Computed values

When chalcopyrite-type zinc germanium phosphide is calculated with r²SCAN, the relative energy of the α-NaFeO2-type form is 417 meV per atom. When chalcopyrite ZnSiAs2 (I-42d) is calculated with r²SCAN, the relative energy of the α-NaFeO2-type form is 371 meV per atom.